Formula, Case, Theory, Remark, "E_seg of Ba referenced to the middle of the film, negative = favorable [eV per Ba]"
a free-standing (001) film of 6 cation layers cut from polar orthorhombic (Pca21) ZrO2, "polar axis c, 1×2 cell, with 2 × (OH⁻ added on the positive face and H⁺ added on the negative face), doped with 1 Ba for Zr and 1 O vacancy per 53 Å² cell, dopants in the outermost cation layer at the polarization's negative face", r2SCAN on r2SCAN+rVV10 geometries, the same calculation in r2SCAN+rVV10 missed its lab check; includes a lasting rearrangement of the host, -2.416